DFT results

In2IrCa [No. 63] | rSCAN (remark: doubtful: it includes the strain energy of another functional's geometry) | formation energy from the elements -0.54 eV per atom
Ga5AlN3Sb3 [Cm] | optPBE-vdW (remark: doubtful: it includes the strain energy of another functional's geometry) | formation energy from the elements -0.17 eV per atom
NiYGeSi [No. 63] | DFT-r2SCAN | formation energy from the elements -0.86 eV per atom
ordered WReS3.5Te0.5 [No. 6] | vdW-DF3-opt1 (remark: doubtful: it includes the strain energy of another functional's geometry) | formation energy from the elements -0.61 eV per atom